DFT results

| Crystal | System | Functional | Remark | Result |
|---|---|---|---|---|
| α-cristobalite SiO2(101) with 4.9 single Si-OH groups per nm² | reaction O-SiMe2(NMe2)* + H → O-SiMe(NMe2)* + CH4 (ligand's removal by a hydrogen atom; following O-H* + SiMe2(NMe2)2 → O-SiMe2(NMe2)* + HNMe2; the grafted Si is bonded to one O of the surface), 1.63 nm² cell | HSE06-D3(BJ)//r²SCAN+rVV10 | not checked against measurements | adsorption energy before reaction (negative if bound) -0.02 eV; overall reaction energy, from separated reactants to separated products -0.57 eV; energy of reaction from isolated reactants to adsorbed products, before any product desorbs -0.77 eV; desorption energy of the gas-phase product 0.20 eV |
| am-InGaZnO4 | Zn atom (bonded to 5 O; 3.38 Å from the defect) at interstitial H (charge -1; as H on metal; nearest metals Ga at 1.7 Å, Zn at 1.7 Å, Zn at 2.8 Å, Ga at 3.1 Å and Zn at 3.2 Å) | HSE06 on r²SCAN geometries | such values missed their lab check; a learned potential made the glass; usually not the lowest form at this charge | ⁶⁷Zn quadrupolar coupling constant C_Q -8.4 MHz |